Calculated properties

| Compound | Space group | System | Method | Remark | Result |
|---|---|---|---|---|---|
| iridium (Ir) | Fm-3m | [1-10] step on the (110) surface, no reconstruction, monolayer-high | DFT-PBEsol | the same calculation in r2SCAN+rVV10 missed its lab check; not converged with the slab's thickness or the k-mesh; the unreconstructed terrace may be unstable against steps | line energy of an isolated step (extrapolated from terraces 5.8 to 13.4 Å wide) -45.8 meV/Å |
| tungsten (W) | Im-3m | [-111] step on the (211) surface, no reconstruction, monolayer-high | RPBE on rescaled PBEsol geometries | the same calculation in r2SCAN+rVV10 missed its lab check; not converged with the slab's thickness or the k-mesh; depends on the convention for the terraces' area, here their perpendicular projection | line energy of an isolated step (extrapolated from terraces 6.7 to 15.6 Å wide) 64.8 meV/Å |
| titanium mononitride (TiN) | Fm-3m | open step edge running parallel to [11-2] on N-terminated (111) terraces, no reconstruction, monolayer-high | RPBE on rescaled PBEsol geometries | the same calculation in r2SCAN+rVV10 missed its lab check; a single point with large forces left, so relaxing it would change the energy; may include a rearrangement that the flat terrace's cell can't make; the unreconstructed terrace may be unstable against steps | line energy of an isolated step (extrapolated from terraces 4.5 to 13.4 Å wide) -333.4 meV/Å |